Se2TeZn3 (No. 157) | DFT-PBEsol | formation energy per atom: -0.56 eV per atom
La4CoBi2 (Cmmm) | SevenNet-l3i5 (machine-learned potential) (remark: doubtful: it relaxed to a cell whose proportions differ from the given one's by over 8%; without LO-TO splitting) | top zone-centre optical mode: 145 1/cm
NiTa3V2 (No. 65) | DFT-r2SCAN | DOS within ~0.2 eV of EF: 1.090 states/eV per atom
Ni3Ti2 (No. 63), +3% axial strain in the [100] direction | AM05 | DOS within ~0.2 eV of EF: 0.798 states/eV per atom
V2MoO8 (C2/m), at 2 GPa | DFT-r2SCAN | a-axis lattice constant: 19.12 angstrom | unit-cell parameter b: 3.699 angstrom | length of lattice vector c: 3.836 angstrom | mass per unit volume: 3.987 g/cm^3 | mean NN distance: 1.757 angstrom | shortest center-to-vertex distance in the Mo coordination polyhedron: 1.849 angstrom
Co4Ni3Pt (No. 12), biaxially strained by -1.5% in the (100) plane | PBEsol+DMFT | largest lasting magnetic moment of any d shell in the paramagnetic regime: 0.992 μ_B | largest instantaneous d-electron local moment: 1.679 μ_B | mass enhancement m*/m: 2.314
Au2Mg2Pb2Sr (No. 166) | DFT-r2SCAN | DOS within ~0.2 eV of EF: 0.287 states/eV per atom
Hf3TaSe7Te (P3m1) | rev-vdW-DF2 | DOS within ~0.4 eV of EF: 0.273 states/eV per atom
FePt2Zn (No. 47), UUD spin structure | DFT (LDA) | DOS within ~0.4 eV of EF: 0.870 states/eV per atom | spin polarization ratio near the Fermi energy: -10.88 % | largest local magnetic moment (spin contribution): 2.943 μ_B | energy referenced to the calculation started from parallel spins: 98.04 meV per Fe atom
Ge2O8TaY (No. 119) | LAK | electron band mass: 1.87 m_e
Pd2Si (P-62m) | DFT (LDA) | DOS within ~0.2 eV of EF: 0.200 states/eV per atom
cubic spinel cobalt ferrite, pressure: 1.5 GPa | rigid-ion Morse (force field) | V/N: 10.2 Å3/atom
C4Cl4S3 (No. 2), biaxially strained by +1.5% in the (001) plane | PBE0 | theoretical energy gap: 3.95 eV
Sr3WO6 (tristrontium tungstate) (No. 12) | evGW@r2SCAN | theoretical minimum direct band gap: 5.689 eV | median of the energy distribution of optical transitions: 10.89 eV
NSc2Ti6 (No. 164) | PET-OMAD-S (machine-learned potential) | bulk elastic modulus: 90 GPa
SrCu3Ge4O12 (Im-3) | AM05 | magnetic moment per atom: 0.15 μB/atom
Br2Cs2I4Nb (No. 139) | DFT-HSE06 (remark: doubtful: a missing or small moment may come from starting with too little spin, or none) | theoretical energy gap: 0.00 eV
GaMgNi2 (No. 131) | DFT-PBEsol | DOS within ~0.4 eV of EF: 0.533 states/eV per atom | ω_max(Γ) of the simulation cell: 353.2 1/cm
HgMg5O6 (No. 12) | DFT-PBEsol | V/N: 10.3 Å3/atom
TaMoCo6 (I4mm) | EAM (force field) (remark: without LO-TO splitting) | top zone-centre optical mode: 287 1/cm
Br6GePb2 (No. 166) | DFT-HSE06 | theoretical energy gap: 2.87 eV
SSe7Zn8 (No. 156) | DFT-HSE06 | formation energy per atom: -0.87 eV per atom
Sc4Se3Sn (No. 65) | DFT-r2SCAN | mass per unit volume: 5.120 g/cm^3 | mean NN distance: 2.773 angstrom | a-axis lattice constant: 7.924 angstrom | unit-cell parameter b: 11.17 angstrom | length of lattice vector c: 3.923 angstrom | average Sn-site bond length (6 nearest neighbors): 2.823 angstrom
Cd4CsKNa2P4 (No. 107) | M06-SX | theoretical minimum direct band gap: 0.877 eV